{"formula": "rearranged form of amorphous Si3N4 with F and NH", "case": "one impact of a neutral 35 eV Ar atom, incident along the normal, aimed at a point 0.1 Å from the highest Si atom, on a line that passes 0.69 Å from F 0.6 Å above the top and 0.10 Å from Si 0.8 Å below the top, slab at 0 K, depths below the host's highest atom, negative above it", "xc": "r²SCAN molecular dynamics", "remark": "the total energy wasn't well conserved; one trajectory, not a mean; a learned potential made the glass", "E_kin,proj(t = 1 fs) [eV]": 35.01, "E_kin,proj(t = 6 fs) [eV]": 34.85, "E_kin,proj(t = 11 fs) [eV]": 33.02, "E_kin,proj(t = 16.5 fs) [eV]": 22.74, "E_kin,proj(t = 17.7 fs) [eV]": 19.54, "E_kin,proj(t = 23.9 fs) [eV]": 11.82}
{"formula": "freestanding monolayer h-BN", "case": "one impact of a neutral 50 eV Ar atom, incident at 75° from the normal, on a line that passes 1.94 Å from N at the top and 1.56 Å from B at the top, slab at 0 K, depths below the host's highest atom, negative above it", "xc": "r²SCAN molecular dynamics", "remark": "one trajectory, not a mean", "E_kin,proj(t = 25.9 fs) [eV]": 49.52, "E_kin,proj(t = 30.1 fs) [eV]": 49.17, "E_kin,proj(t = 51.5 fs) [eV]": 45.53, "E_kin,proj(t = 69.1 fs) [eV]": 44.93, "E_kin,proj(t = 95.5 fs) [eV]": 45.67, "E_kin,proj(t = 117.4 fs) [eV]": 45.74}
{"formula": "fluorinated m-HfO2(-111) (18.3 F/nm²)", "case": "one impact of a neutral 25 eV Xe atom, incident along the normal, on a line that passes 1.14 Å from F 1.0 Å above the top and 1.30 Å from Hf 0.5 Å below the top, slab at 0 K, at the moment of the greatest force on the projectile", "xc": "r²SCAN molecular dynamics", "remark": "the total energy wasn't well conserved; one trajectory, not a mean", "projectile kinetic energy [eV]": 6.04}
{"formula": "clean Si(100)-p(2×2) with buckled dimers", "case": "one impact of a neutral 35 eV Ar atom, incident along the normal, aimed at a point 0.1 Å from the middle of the widest gap between the top atoms, on a line that passes 2.00 Å from Si 1.4 Å below the top and 0.10 Å from Si 2.7 Å below the top, slab at 0 K, depths below the host's highest atom, negative above it", "xc": "r²SCAN molecular dynamics", "remark": "one trajectory, not a mean", "E_kin,proj(t = 31.1 fs) [eV]": 9.84, "E_kin,proj(t = 38.8 fs) [eV]": 1.28, "E_kin,proj(t = 201.2 fs) [eV]": 0.11, "E_kin,proj(t = 369.2 fs) [eV]": 0.20, "E_kin,proj(t = 528.2 fs) [eV]": 0.68, "E_kin,proj(t = 651.2 fs) [eV]": 0.96}
{"formula": "O/Mo(110) (2×1), θ = 0.5 ML, threefold-hollow adsorption", "case": "one impact of a neutral 50 eV Ar atom, incident along the normal, aimed at a point 0.1 Å from the highest atom, which is O, on a line that passes 0.10 Å from O 1.1 Å above the top and 1.65 Å from Mo at the top, slab at 0 K, depths below the host's highest atom, negative above it", "xc": "r²SCAN molecular dynamics", "remark": "one trajectory, not a mean", "E_kin,proj(t = 36.9 fs) [eV]": 0.34, "E_kin,proj(t = 70.3 fs) [eV]": 1.33, "E_kin,proj(t = 93.5 fs) [eV]": 1.61, "E_kin,proj(t = 115.3 fs) [eV]": 1.69, "E_kin,proj(t = 138.9 fs) [eV]": 1.68}
{"formula": "TiN(100) surface without adsorbates", "case": "one impact of a neutral 25 eV Kr atom, incident along the normal, on a line that passes 1.08 Å from N at the top and 1.12 Å from Ti 0.2 Å below the top, slab at 0 K, depths below the host's highest atom, negative above it", "xc": "r²SCAN molecular dynamics", "remark": "one trajectory, not a mean", "E_kin,proj(t = 51.3 fs) [eV]": 3.37, "E_kin,proj(t = 92.9 fs) [eV]": 0.12, "E_kin,proj(t = 157.5 fs) [eV]": 5.20, "E_kin,proj(t = 174.3 fs) [eV]": 7.13, "E_kin,proj(t = 190.5 fs) [eV]": 7.89, "E_kin,proj(t = 219 fs) [eV]": 7.98}